First-principles data

rhombohedral TiZn6 in R-3m, neutral vacant zinc site (next to 1 Ti and 10 Zn), 28-site supercell | DFT-r2SCAN | mean density of states in a window of roughly ±0.4 eV centred on EF 0.406 states/eV per atom
tetragonal YAu2Ga2 in I4/mmm | DFT-HSE06 | computed band-gap energy 0.00 eV
orthorhombic AgCo2NiF8 in Cmmm | DFT-PBEsol (remark: not the ground state) | magnetic moment per atom 0.75 Bohr magnetons per atom
orthorhombic PtCo2Rh3Al6 in Cmmm | DFT-PBEsol | ΔEf -0.89 eV/atom
monoclinic Mo12PtAg2Al in P2/m, neutral antisite molybdenum on the silver sublattice (site 1 of 2), 32-atom cell, chemical potentials of the pure elements | DFT-PBEsol | formation energy E_f -1.07 eV
W2TiMoTe8 in P3m1, Bi substituting for Te (site 8 of 8), 1 in 24 | DFT-r2SCAN | mean density of states in a window of roughly ±0.4 eV centred on EF 0.328 states/eV per atom
Y3C2, (11-20) film, about 7 Å thick, with Lu for the outermost Y | rev-vdW-DF2 | workfunction 2.71 eV
tetragonal Cs2TiBr5I in I4mm, (100) surface plane, 15.3 Å thick | DFT-PBEsol | surface energy per unit area 0.09 J/m2
orthorhombic Mg2NiGa3 in Cmcm, (010) surface plane, 12.7 Å thick | vdW-DF2 (remark: doubtful: it includes the strain energy of another functional's geometry) | surface energy per unit area 0.63 J/m2
trigonal Mg3Y3Ir2Al in P31m, cobalt substituting for iridium, 1 out of 6 | DFT-HSE06 | mean density of states in a window of roughly ±0.4 eV centred on EF 0.514 states/eV per atom
tetragonal Cu2MoSe4 in I-42m, sheet, thickness of 2 layers | HSE12s | computed direct gap Eg,dir 2.020 eV
MoPt2Ge3 in Pmc21, neutral Ge vacancy (next to 2 Ge, 1 Mo and 5 Pt), 24-atom cell, from the pure elements | DFT-r2SCAN | formation energy E_f 2.31 eV
monoclinic K4TlInCl6 in C2/m | N12-SX (remark: doubtful) | me* 1.09 m_0
NaAcTe2, (11-20) film, thickness ≈ 9 Å, indexed as {110} in the underlying cubic cell | MS0 | CBM depth below vacuum 2.59 eV
rhombohedral ZnHfO3 in R-3 | HSEsol | me* 0.40 m_0
wolframite-type magnesium molybdate, hafnium substituting for molybdenum, 1 out of 4 | DFT-PBEsol | total magnetic moment per cell 2 Bohr magnetons | largest on-site spin moment 0.396 Bohr magnetons
SrPdAuAs2, (100) film, about 9 Å thick (on the ordered crystal's own axes), with Ag for the outermost Au | DFT-PBEsol | mean density of states in a window of roughly ±0.2 eV centred on EF 0.421 states/eV per atom
monoclinic AlGa3Se4TeS in Pm | DFT-PBEsol | harmonic average of the effective mass of holes over crystal directions 0.484 m_0 | energy relative to the composition-weighted average of Ga4Se4TeS and Al4Se4TeS in their Pmm2 forms 1.056 meV/atom
hexagonal TiNbMo2N4 in P-6m2 | MACE-MPA-0 (machine-learned potential) | ΔEf -0.82 eV/atom
orthorhombic Cu2CdSiS4 in Pmn21, iron substituting for copper, 1 out of 8 | DFT-r2SCAN | total magnetic moment per cell 3 Bohr magnetons | largest on-site spin moment 2.669 Bohr magnetons
monoclinic Nb2Mo2S3Se5 in Cm, sheet, 1L | DFT (LDA) (remark: doubtful) | VBM depth below vacuum 5.96 eV
BaAsF in Cmcm, (100) surface, 8.9 Å film | DFT-r2SCAN | surface energy per unit area 0.73 J/m2
Ag3In in C2/m, Pb substituting for In, 1 in 8 | WC | mean density of states in a window of roughly ±0.4 eV centred on EF 0.311 states/eV per atom
tetragonal MgTiZn in P4/nmm | r2SCAN+D3(BJ) | mean density of states in a window of roughly ±0.2 eV centred on EF 0.582 states/eV per atom
HgO in P3221, Ta substituting for Hg, 8.33% Ta | r2SCAN+rVV10 | ⟨d⟩ from the doped site to its 2 NNs 1.855 Å | volume change per atom 5.604 %
cubic ZrAgZn2 in Fm-3m, aluminum substituting for zinc, 1 out of 16 | r2SCAN+SOC | mean density of states in a window of roughly ±0.4 eV centred on EF 0.410 states/eV per atom
hexagonal ZrZn3 in P63/mmc, (0001) surface plane, 10.8 Å thick | DFT-HSE06 (remark: doubtful: it includes the strain energy of another functional's geometry) | surface energy per unit area 1.51 J/m2
VCr in Imma, (110) surface, 5.8 Å film | DFT-r2SCAN | workfunction 3.94 eV
orthorhombic TiBr2Cl in Ama2 | r2SCAN+D3(BJ) | ΔEf -1.73 eV/atom
Ta5Pd in P4/mmm | PET-OMAD-S (machine-learned potential) | Hill-averaged shear modulus GH 45.25 GPa | isotropic Young's modulus in the Voigt–Reuss–Hill (VRH) scheme 125.8 GPa | stiffness matrix element C11 228.5 GPa | stiffness matrix element C12 185.2 GPa | stiffness matrix element C13 166.2 GPa | stiffness matrix element C33 226.2 GPa
Nb2Co2GaSb in I-42d | DFT-r2SCAN | ΔEf -0.40 eV/atom
rhombohedral Sc4Rh2Ga in R-3m, (0001) surface plane, 21.8 Å thick | DFT (LDA) | mean density of states in a window of roughly ±0.2 eV centred on EF 0.648 states/eV per atom